Calculated properties

crystal  case  method  remark  log10 of the zero-point-corrected forward rate per second (at 125 °C)  log10 of the zero-point-corrected forward rate per second (at 400 °C)  log10 of the zero-point-corrected reverse rate per second (at 125 °C)  log10 of the zero-point-corrected reverse rate per second (at 400 °C)
near-interface N dangling bond with three Ga back bonds for Si3N4 on polar-oriented GaN  0.8 Å into the GaN from interface 2, the N face, (000-1), of GaN against Si3N4, total charge 0, reaction: N-H + H′2 → N-H′ + HH′  HSE06 + transition-state theory with a kT/h prefactor  one path at one site in one model; more than one step, with one saddle converged; not checked against measurements  -9.3  0.0  -9.3  0.0